We ran LDA on a 2D form of ordered Hf0.5Zr0.5SeTe [P2/m, no. 10] (2-layer stack) and found that its E_vac − E_F is 5.20 eV.
When ordered Mg0.5Zn0.5O [P3m1, no. 156] is calculated with PBEsol, the a is 3.267 angstrom and the lattice constant c is 5.129 angstrom.
We ran PBE on Mn5O8 [C2/m] and found that its calculated occupied-unoccupied gap is 0.000 eV.
We ran rev-vdW-DF2 on arsenic replacing silicon (next to 2 Al, 2 Si and 8 Ti) in titanium aluminum silicide Ti4AlSi3 [I4/mmm, no. 139] (site fraction 1/12) (remark: doubtful: it includes the strain energy of another functional's geometry) and found that its energy of substitution is 0.35 eV.
We ran PBEsol on the (10-10) surface of wurtzite MgO [P63mc] (14.3 Å film) and found that its surface energy per unit area is 1.38 J/m². In experiments on MgO (Fm-3m), the mean surface energy is 1.04 J/m² (powder, smoke particles, heat of solution).
When the (010) surface of SnGeSi4 [Imm2] (8.0 Å film, hydrogen-capped) is calculated with PBEsol, the electron affinity χ is 3.67 eV.
When the neutral sulfur vacancy (site 3 of 3) in ordered InSe0.625S0.375 [Pm, no. 6] (32-atom simulation cell) is calculated with PBE+D3(BJ), the average nearest-neighbor outward relaxation at the defect site is -0.221 angstrom and the largest host-atom relaxation distance is 0.409 angstrom.
When a (110)-oriented surface of chalcopyrite copper gallium selenide [I-42d, no. 122] (6.0 Å slab) is calculated with HSE06, the calculated band gap is 1.66 eV. Experimentally, bulk CuGaSe2 (chalcopyrite, I-42d) has a band gap of 1.7 eV.
We ran PBEsol on a slab model of the (001) surface of cobalt monosilicide (thickness ~9 Å, Ru replacing the outermost Co atoms) and found that its E_vac − E_F is 4.49 eV.
When fluorite-type PtIn2 is calculated with PBEsol, the calculated band gap is 0.00 eV.
When TiCu2Al intermetallic [P4mm, no. 99] is calculated with r2SCAN, the DOS near E_F (about ±0.2 eV) is 0.578 states/eV per atom and the average band velocity magnitude at E_F is 3.940 10⁵ m/s.
When a 2D form of tungsten disulphide is calculated with LDA, the electron affinity χ is 4.09 eV.